[r²SCAN+rVV10 on r²SCAN geometries] β-Si3N4(0001) with 6.0 NH2/nm² and 6.0 NH/nm² after substituting Cl for 6.0 NH2/nm², one impact of a neutral 50 eV Ar atom, polar angle 0°, aim 0.1 Å from highest Si, trajectory clearing Cl at 1.7 Å above the top by 1.00 Å and Si at 0.1 Å below the top by 0.10 Å, T_slab = 0 K (remark: not checked against measurements; an atom too slow to escape was removed all the same; one trajectory, not a mean): ΔE from the pre-impact slab and free projectile to the relaxed slab and everything that left it, at rest = 9.92 eV
[r²SCAN] fluorinated monoclinic HfO2(-111), with 18.3 F per nm², one impact of a neutral 5 eV F atom, incident along the normal, aimed at a point 0.1 Å from the highest Hf atom, on a line that passes 0.54 Å from F 1.8 Å above the top and 0.10 Å from Hf at the top, slab at 0 K (remark: not checked against measurements; one trajectory, not a mean): post-impact energy change, relaxed slab holding the F plus departed species at rest, referenced to the pristine slab plus free projectile = -0.92 eV
[r²SCAN] bare Si(100), with buckled dimers (p(2×2)), one impact of a neutral 50 eV Kr atom, incident along the normal, on a line that passes 1.79 Å from Si at the top and 0.84 Å from Si 1.4 Å below the top, slab at 0 K (remark: not checked against measurements; a longer run might end differently; not converged with the k-mesh; one trajectory, not a mean): ΔE from the pre-impact slab and free projectile to the relaxed slab and everything that left it, at rest = 9.20 eV
[r²SCAN] GaN(0001) surface with Cl at three-quarter coverage with respect to the top Ga layer, one impact of a neutral 35 eV Ar atom, normal incidence, aimed at a point 0.1 Å from the middle of the widest gap between the top atoms, trajectory passing 0.89 Å from Ga 0.1 Å below the top and 0.96 Å from N 0.7 Å below the top, slab at 0 K (remark: not checked against measurements; a longer run might end differently; one trajectory, not a mean; too near zero to tell its sign): ΔE from the pre-impact slab and free projectile to the relaxed slab and everything that left it, at rest = 0.01 eV